Computed values

compound	symmetry	theory	result
Co4InSn4Pb3	Amm2	DFT (r2SCAN)	theoretical density 10.53 g/cm3; ⟨d_NN⟩ 2.704 angstrom; a-axis length 5.538 angstrom; cell parameter along the b axis 9.102 angstrom; c lattice constant 9.054 angstrom; average bond length from In to its 4 closest atoms 2.760 angstrom
NaAg3ZrSe3S	R3m	hybrid DFT (HSE06)	theoretical density 4.702 g/cm3; ⟨d_NN⟩ 2.569 angstrom; a-axis length 8.851 angstrom; c lattice constant 11.04 angstrom; average bond length from Se to its 5 closest atoms 2.720 angstrom; average bond length from S to its 5 closest atoms 2.608 angstrom
Ca3MgF8	Immm	hybrid DFT (HSE06)	theoretical density 2.792 g/cm3; ⟨d_NN⟩ 2.107 angstrom; a-axis length 6.873 angstrom; cell parameter along the b axis 7.155 angstrom; c lattice constant 7.171 angstrom; average bond length from Mg to its 6 closest atoms 2.048 angstrom
Pd5AuCu8	Amm2	DFT (r2SCAN)	theoretical density 11.14 g/cm3; ⟨d_NN⟩ 2.514 angstrom; a-axis length 4.049 angstrom; cell parameter along the b axis 4.052 angstrom; c lattice constant 22.49 angstrom; average bond length from Au to its 13 closest atoms 2.794 angstrom
TaVCu	Cmmm	DFT (r2SCAN)	theoretical density 11.37 g/cm3; ⟨d_NN⟩ 2.634 angstrom; a-axis length 4.035 angstrom; cell parameter along the b axis 12.62 angstrom; c lattice constant 3.388 angstrom; average bond length from V to its 14 closest atoms 2.851 angstrom
C8N4H24BrCl	P2_1	DFT (r2SCAN)	theoretical density 1.433 g/cm3; ⟨d_NN⟩ 1.135 angstrom; a-axis length 5.922 angstrom; cell parameter along the b axis 12.46 angstrom; c lattice constant 9.301 angstrom; angle between the a and c axes of the conventional cell 100.0 deg
Zr6TiVN2	Cm	DFT (r2SCAN)	theoretical density 6.223 g/cm3; ⟨d_NN⟩ 2.147 angstrom; a-axis length 7.318 angstrom; cell parameter along the b axis 9.958 angstrom; c lattice constant 6.033 angstrom; angle between the a and c axes of the conventional cell 125.1 deg
W2Ru2CoPdSi6	Fmm2	DFT (r2SCAN)	theoretical density 8.186 g/cm3; ⟨d_NN⟩ 2.392 angstrom; a-axis length 8.006 angstrom; cell parameter along the b axis 8.126 angstrom; c lattice constant 11.27 angstrom; average bond length from Co to its 8 closest atoms 2.367 angstrom
Si2GeO6	Cm	DFT (r2SCAN)	theoretical density 4.781 g/cm3; ⟨d_NN⟩ 1.799 angstrom; a-axis length 13.20 angstrom; cell parameter along the b axis 2.739 angstrom; c lattice constant 4.322 angstrom; angle between the a and c axes of the conventional cell 92.66 deg
MnCoPd2Ni8	P-1	DFT (PBEsol)	theoretical density 9.711 g/cm3; ⟨d_NN⟩ 2.461 angstrom; a-axis length 5.089 angstrom; cell parameter along the b axis 5.567 angstrom; c lattice constant 5.680 angstrom; average bond length from Co to its 12 closest atoms 2.526 angstrom
Ag2CdSnTe3Se	Cm	hybrid DFT (HSE06)	theoretical density 5.799 g/cm3; ⟨d_NN⟩ 2.689 angstrom; a-axis length 8.918 angstrom; cell parameter along the b axis 9.036 angstrom; c lattice constant 7.811 angstrom; angle between the a and c axes of the conventional cell 124.2 deg
PdNi5Te4Se4	Imm2	DFT (r2SCAN)	theoretical density 7.240 g/cm3; ⟨d_NN⟩ 2.429 angstrom; a-axis length 7.230 angstrom; cell parameter along the b axis 7.477 angstrom; c lattice constant 10.40 angstrom; average bond length from Se to its 4 closest atoms 2.425 angstrom
MgHfZnCd	Pmmm	DFT (r2SCAN)	theoretical density 8.312 g/cm3; ⟨d_NN⟩ 2.887 angstrom; average bond length from Zn to its 14 closest atoms 3.111 angstrom; average bond length from Cd to its 14 closest atoms 3.111 angstrom
Li2TlAsSe4	I-42m	DFT (PBEsol)	theoretical density 5.203 g/cm3; ⟨d_NN⟩ 2.518 angstrom; a-axis length 6.919 angstrom; c lattice constant 8.120 angstrom; average distance between each Se atom and its closest neighbour 2.348 angstrom
Al2In2AsSb3	C2	DFT (r2SCAN)	theoretical density 4.947 g/cm3; ⟨d_NN⟩ 2.603 angstrom; a-axis length 13.88 angstrom; cell parameter along the b axis 6.251 angstrom; c lattice constant 6.248 angstrom; angle between the a and c axes of the conventional cell 116.4 deg
Al8P5Bi3	Pm	hybrid DFT (HSE06)	theoretical density 4.294 g/cm3; ⟨d_NN⟩ 2.438 angstrom; a-axis length 8.213 angstrom; cell parameter along the b axis 4.087 angstrom; c lattice constant 12.21 angstrom; angle between the a and c axes of the conventional cell 109.6 deg
Ag4GeSb3	Pm-3m	DFT (r2SCAN)	theoretical density 7.910 g/cm3; ⟨d_NN⟩ 2.836 angstrom; a-axis length 5.672 angstrom; average bond length from Ag to its 6 closest atoms 2.836 angstrom
Cd2ZnS2Se	Cmc2_1	DFT (PBEsol)	theoretical density 5.022 g/cm3; ⟨d_NN⟩ 2.409 angstrom; a-axis length 12.15 angstrom; cell parameter along the b axis 7.073 angstrom; c lattice constant 6.668 angstrom; average bond length from Zn to its 4 closest atoms 2.383 angstrom
K6H4ClF	C2/m	hybrid DFT (HSE06)	theoretical density 1.697 g/cm3; ⟨d_NN⟩ 2.816 angstrom; a-axis length 21.08 angstrom; cell parameter along the b axis 4.065 angstrom; c lattice constant 7.106 angstrom; angle between the a and c axes of the conventional cell 109.5 deg
RuZn4Cd2	I4/mmm	DFT (r2SCAN)	theoretical density 8.272 g/cm3; ⟨d_NN⟩ 2.745 angstrom; a-axis length 5.489 angstrom; c lattice constant 7.827 angstrom; average bond length from Zn to its 10 closest atoms 2.751 angstrom; average bond length from Cd to its 10 closest atoms 2.754 angstrom
PtAl2In2Ga	P-4m2	DFT (r2SCAN)	theoretical density 7.445 g/cm3; ⟨d_NN⟩ 2.640 angstrom; average bond length from Al to its 10 closest atoms 2.966 angstrom; average bond length from In to its 10 closest atoms 2.964 angstrom
LaAl2SnSi	Cmcm	DFT (PBEsol)	theoretical density 5.222 g/cm3; ⟨d_NN⟩ 2.740 angstrom; a-axis length 6.149 angstrom; cell parameter along the b axis 11.71 angstrom; c lattice constant 6.000 angstrom; average bond length from Si to its 5 closest atoms 2.591 angstrom
Sr4Zn2SbP3	Cm	hybrid DFT (HSE06)	theoretical density 4.298 g/cm3; ⟨d_NN⟩ 2.758 angstrom; a-axis length 14.18 angstrom; cell parameter along the b axis 6.347 angstrom; c lattice constant 6.665 angstrom; angle between the a and c axes of the conventional cell 116.3 deg
Ba3Zn2NiO6	C2	hybrid DFT (HSE06)	theoretical density 5.757 g/cm3; ⟨d_NN⟩ 2.107 angstrom; a-axis length 10.26 angstrom; cell parameter along the b axis 5.814 angstrom; c lattice constant 6.747 angstrom; angle between the a and c axes of the conventional cell 90.90 deg